## gas-phase reaction SiH2(NHtBu)2 + NH3 → SiH2(NH2)(NHtBu) + tBuNH2
transition-state theory on CCSD(T)//PBE0-D3(BJ) results
remark: not checked against measurements; the barrier from the reactants' complex may be much higher
base-10 logarithm of the per-molecule reaction rate in s⁻¹ at 200 °C and p(co-reactant) = 100 Pa: -11.3
base-10 logarithm of the per-molecule reaction rate in s⁻¹ at 300 °C and p(co-reactant) = 100 Pa: -9.0
base-10 logarithm of the per-molecule reaction rate in s⁻¹ at 400 °C and p(co-reactant) = 100 Pa: -7.4

## the gas-phase reaction TiCp(OMe)3 + H2O → Ti(OH)(OMe)3 + CpH
transition-state theory on ωB97M-V//PBE0-D3(BJ) results
remark: not checked against measurements; the barrier from the reactants' complex may be much higher
base-10 logarithm of the per-molecule reaction rate in s⁻¹ at 200 °C and p(co-reactant) = 100 Pa: -7.2
base-10 logarithm of the per-molecule reaction rate in s⁻¹ at 300 °C and p(co-reactant) = 100 Pa: -5.6
base-10 logarithm of the per-molecule reaction rate in s⁻¹ at 400 °C and p(co-reactant) = 100 Pa: -4.4